## MnCdTe2 (Cm)
MACE-MPA-0 (machine-learned potential) results
E_f: -0.32 eV/atom

## SnTi2SiO8 (Pmmm), 4 GPa
PBEsol results
average volume per atom: 10.1 A^3/atom